the gas-phase dissociation SeH(SH)⁺ → Se(SH) + H⁺ by ωB97M-V//ωB97X-D3(BJ) (remark: not checked against measurements) -> D(0 K) 7.52 eV
gas-phase reaction MoO<sub>2</sub>Cl<sub>2</sub> + N<sub>2</sub>H<sub>4</sub> → MoO<sub>2</sub>(NH<sub>2</sub>NH)Cl + HCl by CCSD(T)//ωB97X-D3(BJ) (remark: the same calculation in ωB97M-V missed its lab check on activation energies; its basis overbinds saddles with such heavy atoms, so the barrier is probably too low) -> enthalpy of the singlet transition state relative to the separated reactants at 298 K 15.6 kJ/mol
amorphous SiO<sub>2</sub> with 4.1 OH per 100 Å² of surface, MoCl5 adsorbed on a full inhibitor layer of CF3COOH (bound by CF3COOH + OH* → C2O2F3* + H2O; 3.4 per nm²), 1.45 nm² supercell by HSE06-D3(BJ)//r²SCAN+rVV10 (remark: not checked against measurements; one patch of a glass that a learned potential made; the slab has a lower form) -> molecular E<sub>ads</sub>, negative for exothermic adsorption -0.56 eV
ZnSe (zinc(II) selenide) in F-43m, cubic, extrinsic Frank partial, 1/3⟨111⟩ partial dislocation, line along ⟨110⟩, fault in the (111) plane, core configuration of lowest energy found, periodic dipoles with 20 Å between cores by HSE06 on r²SCAN geometries (remark: not checked against measurements) -> average line energy of the Se- and Zn-terminated dislocation cores, sum of core, elastic strain and fault terms 0.909 eV/Å
P substituting for Ti at the coincidence interface of C54 TiSi2(001) with Si-terminated 3C-SiC(111), substituting for Ti 3.4 Å from the interface plane, one solute atom per 0.59 nm², matched at 3:7 surface cells, rotated by 10.7°, SiC strained by 1.6% and 1%, with a the shortest axis and c the longest by r2SCAN (remark: not checked against measurements; an idealized interface, with no sites tried inside the SiC; the two sides sheared, so it depends on the coverage) -> ΔE<sub>seg</sub> from a substitutional site in bulk TiSi<sub>2</sub> (negative = attractive) -1.41 eV
gas-phase dissociative ionization e⁻ + IrCp(CO)(py) → Ir(CO)(py)⁺ + Cp + 2 e⁻, py: pyridine by ωB97M-V//ωB97X-D3(BJ) (remark: not checked against measurements) -> minimum energy thermochemically required for the reaction at 0 K 10.01 eV
clean Si(001)-2×1, strained by −3.0% in its plane, with its top layer of Bi, reaction 2 Bi (top layer) → Bi2(g) + a dimer vacancy (desorption of a group V dimer) at the two atoms of one dimer (bare Bi and bare Bi), 2.22 nm² surface cell by RPBE//r²SCAN+rVV10 (remark: not checked against measurements; for the first to leave a perfect terrace; its electronic state is in doubt) -> reaction energy ΔE<sub>r</sub> to the isolated products 0.43 eV
Si-Ge bond oxidation by CH3CO3H(aq) (SiGe under native oxide, cluster model Si(OSiH<sub>3</sub>)<sub>3</sub>-GeH<sub>3</sub>), 1 M etchant, +3 explicit H2O, multi-step oxidation by ωB97M-V/C-PCM//B3LYP-D4 (remark: this method missed its lab check; ωB97M-V's barriers for Ge and SiGe are far above those from measured etch rates) -> maximum Gibbs energy rise from the reactants or any minimum to a later transition state at 25 °C 100.9 kJ/mol, common logarithm of the transition-state theory (TST) rate per bond per second in 1 molar etchant at 25 °C -4.9
SiH<sub>3</sub>SiH<sub>2</sub> adsorbed on the Mo (110) facet by RPBE//rev-vdW-DF2 (remark: the same calculation in rev-vdW-DF2 missed its lab check) -> formation energy relative to SiH<sub>4</sub>(g) and H<sub>2</sub>(g) -1.59 eV
B4C in Cm, F on C's site, on the 2a site with 4 B neighbours at a mean 1.56 Å, with the pure elements as reservoirs by HSE06 (remark: not checked against measurements) -> formation energy with the Fermi level at midgap 1.34 eV, preferred defect charge q with the electron chemical potential at mid-gap -1 e, formation energy at the VBM for charge state +1 -0.24 eV, formation energy at the VBM for charge state -1 3.24 eV
diffusion of the Sc vacancy along the coincidence interface of Al3Sc(111) with Ti(0001), CSL-type match of 1:4 surface cells, in-plane rotation 0°, Ti strain -1.6% and -1.6% by r2SCAN (remark: this method missed its lab check; an idealized interface) -> barrier height for diffusive migration along [10-1] 2.35 eV, barrier height for diffusive migration along [-12-1] 2.35 eV, excess migration barrier over bulk for the easiest direction -1.53 eV, migration barrier in the easiest direction minus the bulk's, plus the segregation energy -1.56 eV
B3 (zinc blende) Al<sub>0.75</sub>Sc<sub>0.25</sub>N containing 18.8 at.% substitutional Mg (cation-site basis) and 6.25% compensating V_N (N-site basis), unstressed, disorder represented by a single Al<sub>27</sub>Sc<sub>12</sub>Mg<sub>9</sub>N<sub>45</sub> quasirandom cell by LDA (remark: not checked against measurements) -> cell parameter a 4.545 Å
low-density amorphous structure of InGaZnO<sub>4</sub> at 5.24 grams per cubic centimetre, O atom (bonded to 2 In and 2 Zn; to 2 In and 1 Zn without the defect; 3.40 Å from the defect) at an O vacancy (charge +2; the missing O was bonded to 1 In, 1 Ga and 1 Zn; nearest metals Zn at 2.2 Å, Ga at 3.0 Å, Zn at 3.4 Å, In at 3.4 Å and Zn at 3.4 Å) by r2SCAN (remark: not checked against measurements; a learned potential made the glass; the structure isn't a minimum in HSE06; includes a lasting rearrangement of the glass; without the cell's charged background, about 0.2 eV higher per unit of positive charge; with the core hole its sign may differ) -> O 1s binding energy shift without final-state effects, relative to the O average in the defect-free film -0.13 eV, O 1s binding energy shift without final-state effects, relative to the same atom in the absence of the defect 0.13 eV
O vacancy with one H inside, in amorphous InZnO (cation ratio In:Zn = 2:1), 3-site average, local environment 2 In + 2 Zn by HSE06 (remark: a learned potential made the glass; not checked against measurements) -> energy of reaction per H for incorporation of H from H<sub>2</sub> gas into the vacancy, q = +2 before and +1 after filling, E<sub>F</sub> at CBM (negative = exothermic) 0.31 eV
Σ11 (113)[1-10] symmetric tilt grain boundary in rock-salt TiN by LAK + Landauer transport (remark: the same calculation in r2SCAN missed its lab check on pure metals' clean boundaries) -> specific resistance (resistance × area) 2.30 fΩ m², 1 − T̄ (T̄ = mean electron transmission probability) 74.0 %, Landauer conductance per unit cross-sectional area 0.3221 ×10¹⁵ S/m²
zincblende gallium(III) arsenide, Bi substituting for Ga (BiGa), 1 × 10²⁰ neutral defects per cubic centimeter by r²SCAN + T-matrix and Boltzmann transport (remark: this method missed its lab check) -> lattice thermal conductivity at 300 K with defect scattering from the mass difference only 24.8 W/mK, lattice thermal conductivity κ<sub>L</sub> at 300 K including only the force-constant perturbation of the defect 21.3 W/mK
O vacancy near the interface of a SiO<sub>2</sub> layer on top of Si<sub>3</sub>N<sub>4</sub>, at a depth of 0.2 Å in amorphous Si<sub>3</sub>N<sub>4</sub> from interface 1 by TASK (remark: one site in one model; shallow levels aren't counted; the carrier is trapped on other atoms nearby) -> stable charge state at the VBM of amorphous Si<sub>3</sub>N<sub>4</sub> 0.00 e, thermodynamically stable charge state for E<sub>F</sub> at the a-Si<sub>3</sub>N<sub>4</sub> CBM -1 e
amorphous GeSe with one added Cu atom, q = 0, mean over supercells by PBEsol on r²SCAN geometries (remark: not checked against measurements; a learned potential made the glass; charge or spin leaves the guest in some cells; an electronic state is unsure) -> E<sub>m</sub> for migration 10 Å away from the lowest-energy site 0.82 eV
amorphous HfO<sub>2</sub> with 6.7 OH per 100 Å² of surface, diethyl sulfide adsorbed, 1.19 nm² supercell by r²SCAN+rVV10 (remark: not checked against measurements; one patch of a glass that a learned potential made) -> molecular E<sub>ads</sub>, negative for exothermic adsorption -1.21 eV
pyrrole adsorbed on bare β-Mo2N(001), coverage 0.69 per nm², intact by r²SCAN+rVV10 (remark: the surface is metastable, as it has a lower form) -> shortest bond from adsorbate C to surface Mo 2.24 Å, shortest bond from adsorbate N to surface Mo 2.26 Å, largest-magnitude change in C-N bond length on adsorption (signed) 0.148 Å, largest change in carbon-carbon bond length on adsorption 0.104 Å, largest-magnitude change in C-H bond length on adsorption (signed) 0.014 Å
O<sub>2</sub>_ad → 2 O_ad on Ir(111) with a preadsorbed O layer of 9.7 atoms nm⁻², surface cell area 1.03 nm² by optB88-vdW//rev-vdW-DF2 (remark: the same calculation in rev-vdW-DF2 missed its lab check on clean surfaces' barriers; the barrier may be too high, as the path starts above the reactants' lowest state; the layer rearranges into a higher form than its reference, and a lower one may exist; the search may have missed a lower arrangement of the layer; any barrier to entering the layer is left out) -> saddle-point energy with respect to the gaseous reactant -0.12 eV
reaction Co(iPr-amd)2(g) + 3/2 Al(CH3)2Cl(g) → CoAl(s) + 1/2 AlCl3(g) + 17/6 CH3CHCH2(g) + 2 CH3CN(g) + 2 HCN(g) + 9/2 CH4(g), iPr-amd: N,N'-diisopropylacetamidinate by ωB97M-V with measured sublimation enthalpies and rev-vdW-DF2's formation energy of the solid (remark: this method missed its lab check) -> reaction enthalpy ΔH at T = 298 K 2.66 eV
a-Al<sub>2</sub>O<sub>3</sub> on a-InGaZn<sub>4</sub>O<sub>7</sub>, C on O's site with added H (charge 0; spin moment 1 μB; 1.4 Å into the amorphous InGaZn4O7 from the interface; nearest its centre are C at 1.5 Å, H at 1.5 Å and O at 1.7 Å) in a stack by PBEsol on HSE06 geometries (remark: atoms' shifts narrowly missed their lab check; one small model of the interface; includes a wider rearrangement of the stack; a lower structure may be missing) -> defect-induced O 1s BE shift without final-state effects (one atom 2.7 Å from the defect center, higher signed value of the 2 site types there) 0.03 eV, initial-state O 1s binding energy shift due to the defect, for a single atom 3.0 Å from the defect centre 0.44 eV, initial-state Ga 2p binding energy shift due to the defect, for a single atom 3.0 Å from the defect centre 0.40 eV, initial-state contribution to the defect-induced Al 2p binding-energy shift ΔE<sub>B</sub> of an individual atom 3.2 Å from the defect center (algebraically lower of 2 distinct shifts at that distance) -0.11 eV, defect-induced Al 2p BE shift without final-state effects (one atom 3.2 Å from the defect center, higher signed value of the 2 site types there) 0.60 eV, initial-state Zn 2p binding energy shift due to the defect, for a single atom 3.3 Å from the defect centre 0.68 eV
aqueous cleavage of the Si-O bond of Si(OH)-O at a corner of the prism Si6O9, on the edge between its two triangles, whose other corners bear H (a cluster model of SiO2) by water, associative pathway in pure water, 3 extra explicit H2O by PBE0-D3(BJ)/SMD//B3LYP-D4 (remark: this method missed its lab check) -> maximum Gibbs energy rise from the reactants or any minimum to a later transition state at 25 °C 94.1 kJ/mol, log10 k (Eyring, per bond, k in s⁻¹, 25 °C, pure water) -3.7